Simulation summary

PBE+U gives monoclinic Fe₄F₁₃ (Cm, no. 8) a mean atomic volume of 13.9 Å³ per atom.